Simulation summary

Within ωB97M-V//ωB97X-D3(BJ), gaseous WCl4(NiPr2) (name: tetrachloro(diisopropylamido)tungsten) (remark: not checked against measurements) is found to have an adiabatic IP of 7.71 eV.

An O atom (bonded to 1 In, 1 Ga and 1 Zn; 3.51 Å from the defect) at an O vacancy (charge +2; the missing O was bonded to 1 In and 2 Ga; nearest metals Ga at 1.9 Å, Ga at 2.1 Å, In at 2.1 Å, In at 3.3 Å and Ga at 3.5 Å) in non-crystalline In–Ga–Zn oxide with [In]:[Ga]:[Zn] = 3:2:1 was studied in HSE06 on r2SCAN geometries (remark: such values missed their lab check; a learned potential made the glass; includes a lasting rearrangement of the glass), where its ¹⁷O C_Q equals 3.62 MHz.

Within r2SCAN on HSE06 geometries, the vacancy-hafnium pair (V<sub>Al</sub>–Hf<sub>Al</sub>) in α-alumina (charge -1, spin 1/2, about C1 symmetry, nucleus: O with 4 Al at 1.86 to 2.02 Å, 2.5 Å from the atom with the most spin) (remark: in a test radical the isotropic part was over 25% off the all-electron value) is found to have an isotropic hyperfine interaction with the oxygen-17 nucleus of -20.4 MHz and an axial component of the ¹⁷O hyperfine tensor, (A∥ − A<sub>iso</sub>)/2 of -20.8 MHz.

Within binary-encounter-Bethe (BEB) theory on G0W0 levels//ωB97X-D3(BJ), gaseous ZnMe(CH2Ph) (name: (benzyl)(methyl)zinc) (remark: not checked against measurements) is found to have a total ionization cross section at an incident electron energy of 10 eV of 0.610 Å², a total ionization cross section at an incident electron energy of 12 eV of 1.72 Å², a total ionization cross section at an incident electron energy of 15 eV of 4.35 Å², a total ionization cross section at an incident electron energy of 20 eV of 9.31 Å², a total ionization cross section at an incident electron energy of 30 eV of 16.5 Å² and a total ionization cross section at an incident electron energy of 50 eV of 22.2 Å².

Within HSE06-D3(BJ)//r2SCAN+rVV10, the reaction Si* + 4 Hacac(g) → Si vacancy holding 4 H + Si(acac)4(g) at a top Si atom (originally bonded to 4 O) on a-SiO<sub>2</sub> with 1.4 free OH/nm² (periodic surface cell, 1.45 nm² in area) (remark: r2SCAN+rVV10 missed its lab check on which materials etch; a state may be metastable; another Si also takes a fifth neighbour, which the equation doesn't show; one patch of a glass that a learned potential made; the site is in a strained three-membered ring; the surface is metastable, as it has a lower form) is found to have an overall ΔE per removed atom of -1.26 eV.

the product complex of the gas-phase ligand exchange Mo(N(CH3)2)4 + AlCl3 → Mo(N(CH3)2)3Cl + Al(N(CH3)2)Cl2 (spin-zero state) was studied in ωB97M-V//ωB97X-D3(BJ) (ωB97X-V for some structures) (remark: not checked against measurements; spin-contaminated), where its relative enthalpy at 298 K (vs. separated reactants) equals -183.4 kJ/mol.

the reaction I2* → 2 I* on Si-terminated MnP-type RhSi(011) (axes b < a < c) precovered with 8.8 Cl per nm² (1.58 nm² cell) was studied in optB88-vdW//rev-vdW-DF2 (remark: the same calculation in rev-vdW-DF2 missed its lab check on clean surfaces' barriers; the saddle has no imaginary mode on a rigid slab), where its activation energy from the adsorbed reactant equals 0.60 eV and its activation barrier for the back reaction starting from separately adsorbed products equals 1.76 eV.

a single Sb adatom at a close-packed step of V(110) was studied in transition-state theory on PBEsol (remark: the same calculation in r2SCAN+rVV10 missed its lab check on barriers; the prefactor is assumed, and may be tenfold off), where its Γ<sub>ex</sub> per path for step descent at 25 °C equals 1.7e+07 s⁻¹, its Γ<sub>ex</sub> per path for step descent at 100 °C equals 1.7e+08 s⁻¹, its Γ<sub>ex</sub> per path for step descent at 250 °C equals 2.3e+09 s⁻¹ and its Γ<sub>ex</sub> per path for step descent at 400 °C equals 9.6e+09 s⁻¹.

solid Mg(C2H12B2N)2(thf) (C2H12B2N has SMILES [BH3-][N+]([BH3-])(C)C) (molecular crystal, space group Cc, 2 formula units per primitive cell) was studied in rev-vdW-DF2 (remark: this method missed its lab check on differences between like compounds; this functional's sublimation energies depend on the pseudopotentials), where its solid-to-gas enthalpy change at 298 K equals 119.7 kJ/mol.

the gas-phase dissociation GeCl3(OSiH3) → GeCl2(OSiH3) + Cl was studied in CCSD(T)//ωB97X-D3(BJ) (remark: not checked against measurements), where its bond dissociation energy (BDE) at 0 K equals 3.95 eV.

gaseous VCp(OH) (name: (cyclopentadienyl)(hydroxo)vanadium) was studied in CCSD(T)//ωB97X-D3(BJ) (remark: not checked against measurements), where its VIE equals 7.08 eV and its adiabatic IP equals 6.94 eV.

The vacancy-beryllium pair (V<sub>As</sub>–Be<sub>Ga</sub>) in cubic gallium arsenide (charge +2, C3v symmetry, local vibrational mode: the highest of 2, 2-fold degenerate) was studied in r²SCAN, where its ν<sub>harm</sub> equals 565 1/cm and its ω<sub>harm</sub> (64-site cell, 1 k-point) equals 570 1/cm.

Within one-shot HSE06 on r2SCAN+rVV10 orbitals and geometries, a freestanding ZrO<sub>2</sub> membrane with (001) faces and 6 cation layers, derived from the tetragonal P42/nmc polymorph (HF adsorbed on both surfaces at 1 per 26 Å² each, indexed to lattice parameters 3.6, 3.6 and 5.2 Å) (remark: not checked against measurements; the film left that phase as it relaxed, and what it became depends on the search; the bare film is only metastable) is found to have a reaction energy per HF taken up by the bare film (negative if exothermic) of -2.152 eV.

Carbon hopping between interstitial positions in rhombohedral lanthanum aluminate (path: the lowest for long-range travel, charge -2) was studied in r²SCAN (remark: rough, as the host's stress is far from linear; a rival form or path lies close; not checked against measurements), where its lowest eigenvalue of the saddle-point elastic dipole tensor relative to the orientation-averaged ground state (positive for lattice expansion) equals -3.0 eV, its second-largest eigenvalue of the migration dipole tensor P<sub>sad</sub> − ⟨P<sub>gs</sub>⟩, ground state averaged over its orientations, positive sign for dilation equals 4.5 eV and its max. principal value of the migration dipole tensor, transition state minus orientational average of the ground state (> 0 for expansion) equals 15.3 eV.

Within rev-vdW-DF2, the reaction Mo((CH3)3CN)2Cl2* + Al* → Mo((CH3)3CN)2Cl* + AlCl* on Mo(110) precovered with 14.3 Al per nm² (1.75 nm² cell) (remark: this method missed its lab check on clean surfaces' barriers; the clean surface was searched harder than the layer; the clean surface's cell may differ in width; the clean surface's value is doubtful) is found to have a ΔΔE_TS (covered − clean, each vs. gas phase) of 3.34 eV.

an O vacancy near the interface of SiO2 on Si0.5Ge0.5(001) strained to Si (0.9 Å into the Si0.5Ge0.5 from interface 1, total charge 0, reaction: among the atoms of Si-Si + NH3, a step that breaks N-H and forms Si-H) was studied in HSE (remark: one path at one site in one model; not checked against measurements), where its energy difference between final and initial states, E<sub>f</sub> − E<sub>i</sub> equals -0.38 eV.

Within LAK on r2SCAN geometries, SiGe (space group F-43m) doped with 7.3×10²⁰ cm⁻³ V occupying 3.12% of the Si sublattice (chemically ordered alloy, periodic neutral impurities, r2SCAN lattice of the undoped host, spin-orbit coupling neglected) (remark: not checked against measurements) is found to have a doping-induced valence band edge shift (aligned at the host cores) of -0.044 eV, a retained spectral weight at the valence band maximum (VBM) of 89 %, an atom-projected weight of V at the valence band edge E<sub>V</sub> of 12 %, a valence-band-edge spin splitting ΔE<sub>v</sub> (minority − majority) of 0.145 eV, a CBM shift upon doping, with host-core alignment of 0.039 eV and an unfolded spectral weight of the conduction band minimum of 80 %.

The vacancy-scandium pair (V<sub>C</sub>–Sc<sub>Si</sub>) in 4H-silicon carbide (minimum-energy configuration at every charge state) was studied in HSE (remark: not checked against measurements), where its Ω<sub>rel</sub> at q = 0 equals 4.8 Å³, its dE_f/dε for biaxial strain in the (001) plane, tension positive, q = 0 equals -87 meV/%, its strain sensitivity of the defect formation energy under [100] uniaxial tensile stress, signed minimum over orientations (q = 0) equals -67 meV/% and its strain sensitivity of the defect formation energy under [100] uniaxial tensile stress, signed maximum over orientations (q = 0) equals 31 meV/%.

Within r2SCAN+rVV10, a substitutional lead impurity at the indium site in indium antimonide-I is found to have a lead Bader net charge at a total defect charge of +1 of 0.30 e.

Within rev-vdW-DF2, the fragmentation of the Si(CH<sub>3</sub>)<sub>3</sub>(OC(CH<sub>3</sub>)(CHC(CH<sub>3</sub>)(O))) adsorbate into surface-bound Si(CH<sub>3</sub>)<sub>2</sub>(OC(CH<sub>3</sub>)(CHC(CH<sub>3</sub>)(O))) and CH<sub>3</sub> species on the copper (111) surface (remark: this method missed its lab check) is found to have an activation energy from the adsorbed reactant of 1.76 eV and an apparent activation barrier, referenced to the gas-phase reactant of 0.72 eV.

Within harmonic transition-state theory on optB88-vdW//rev-vdW-DF2, the surface reaction SiH<sub>3</sub>Cl_ad → SiH<sub>2</sub>Cl_ad + H_ad on Si-terminated TaSi<sub>2</sub>(10-12) in the presence of 7.9 coadsorbed Br per nm² (slab area 1.53 × 10⁻¹⁴ cm² per cell) (remark: the same calculation in rev-vdW-DF2 missed its lab check on clean surfaces' barriers; the layer has a lower arrangement that the search missed; the surface itself rearranges; may include a further rebuilding of the surface) is found to have a log₁₀ of the reaction probability per gas-surface collision at 300 °C, without blocking by the layer of -12.5.

a Si vacancy near the Al<sub>2</sub>O<sub>3</sub>/Si(001) interface (0.4 Å into the Si from interface 2, the lower (001) face of Si against Al2O3, at a site bonded to 2 O + 2 Si) was studied in HSE (remark: one site in one model), where its total spin magnetization in charge state 0 equals 0.00 μB and its shortest O-Si distance across the vacancy in charge state 0 equals 1.75 Å.

Within HISS, Si dangling-bond defect of the Si_2O≡Si type near the interface of HfO<sub>2</sub> on Si(001) (0.4 Å into the Si from interface 1, the upper (001) face of Si against HfO2, total charge 0, reaction: Si-H + HF → Si-F + H2) (remark: one path at one site in one model; not checked against measurements) is found to have an E<sub>TS</sub> − E<sub>IS</sub> of 0.78 eV, a reverse activation energy of 1.86 eV and an energy difference between final and initial states, E<sub>f</sub> − E<sub>i</sub> of -1.08 eV.

An ordered substitutional alloy with Ge occupying 1/8 of the Ga sites in gallium nitride (P6<sub>3</sub>mc) (hexagonal wurtzite, P3m1-symmetric Ga<sub>7</sub>GeN<sub>8</sub> cell with no net charge, stretched along [0001], free of lateral and shear stress) was studied in r²SCAN (remark: run without spin, though a magnetic state lies lower at the highest stress), where its stored elastic energy at 11.9% elongation equals 126.6 meV per atom, its stored elastic energy at 12.5% elongation equals 137.9 meV per atom, its stored elastic energy at 13.1% elongation equals 149.7 meV per atom, its stored elastic energy at 13.8% elongation equals 161.2 meV per atom, its stored elastic energy at 14.4% elongation equals 172.8 meV per atom and its stored elastic energy at 15% elongation equals 184.5 meV per atom.